r²SCAN + spin-orbit coupling + Boltzmann transport with a constant mean free path predicts that Rh₃InPbS₂ (R3̄m, no. 166) (r2SCAN lattice parameters and atomic positions) (remark: the same calculation in r2SCAN missed its lab check; so anisotropic that a polycrystal's value can lie far from the mean) has an apparent carrier conc. n_Hall at 295 K (from magnitude of avg. RH) of 2.09 ×10²² cm⁻³ and a carrier Hall mobility normalised to a mean free path of 1 nm at 295 K of 0.567 cm²/(V s).
PBEsol + Boltzmann transport with a constant mean free path gives Zr₅AgPb₃ (P6₃/mcm, no. 193) (r2SCAN lattice parameters and atomic positions) (remark: the same calculation in r2SCAN missed its lab check; the mean Hall coefficient's sign depends on the scattering that is assumed; so anisotropic that a polycrystal's value can lie far from the mean) an apparent carrier conc. n_Hall at 295 K (from magnitude of avg. RH) of 2.94 ×10²² cm⁻³ and a carrier Hall mobility normalised to a mean free path of 1 nm at 295 K of 1.05 cm²/(V s).
r²SCAN + Boltzmann transport with a constant mean free path predicts that orthorhombic WTe₂ (r2SCAN-relaxed structure, a < b < c) (remark: this method missed its lab check; without dispersion, so weakly bound layers or chains may lie too far apart; its Fermi surface is small, so slight doping could change this greatly; the bands' parts of the mean Hall coefficient nearly cancel, so unequal scattering could change even its sign; so anisotropic that a polycrystal's value can lie far from the mean) has an apparent carrier conc. n_Hall at 295 K (from magnitude of avg. RH) of 0.126 ×10²² cm⁻³ and a carrier Hall mobility normalised to a mean free path of 1 nm at 295 K of 2.25 cm²/(V s).
r²SCAN + Boltzmann transport with a constant mean free path gives TaNi₃ (Pmmn, no. 59) (geometry optimized at the r²SCAN level, axis convention a < c < b) (remark: this method missed its lab check; so anisotropic that a polycrystal's value can lie far from the mean) an apparent carrier conc. n_Hall at 295 K (from magnitude of avg. RH) of 5.50 ×10²² cm⁻³ and a carrier Hall mobility normalised to a mean free path of 1 nm at 295 K of 0.840 cm²/(V s).
PBEsol + Boltzmann transport with a constant mean free path gives YRu₃B₂ (P6/mmm, no. 191) (r2SCAN lattice parameters and atomic positions) (remark: the same calculation in r2SCAN missed its lab check) an apparent carrier conc. n_Hall at 295 K (from magnitude of avg. RH) of 20.2 ×10²² cm⁻³ and a carrier Hall mobility normalised to a mean free path of 1 nm at 295 K of 0.272 cm²/(V s).
r²SCAN + spin-orbit coupling + Boltzmann transport with a constant mean free path predicts that Pd₅B₂ (C2/c, no. 15) (relaxed using the r2SCAN functional, b the shortest axis and a the longest) (remark: the same calculation in r2SCAN missed its lab check) has an apparent carrier conc. n_Hall at 295 K (from magnitude of avg. RH) of 6.03 ×10²² cm⁻³ and a carrier Hall mobility normalised to a mean free path of 1 nm at 295 K of 0.669 cm²/(V s).
LAK + Boltzmann transport with a constant mean free path predicts that LuNiSn (Pnma, no. 62) (at the r2SCAN equilibrium geometry, lattice constants ordered b < a < c) (remark: the same calculation in r2SCAN missed its lab check) has an apparent carrier conc. n_Hall at 295 K (from magnitude of avg. RH) of 2.65 ×10²² cm⁻³ and a carrier Hall mobility normalised to a mean free path of 1 nm at 295 K of 1.38 cm²/(V s).
HSE06 + Boltzmann transport with a constant mean free path predicts that pyrite-type RhTe₂ (r2SCAN lattice parameters and atomic positions) (remark: the same calculation in r2SCAN missed its lab check) has an apparent carrier conc. n_Hall at 295 K (from magnitude of avg. RH) of 3.60 ×10²² cm⁻³ and a carrier Hall mobility normalised to a mean free path of 1 nm at 295 K of 1.13 cm²/(V s).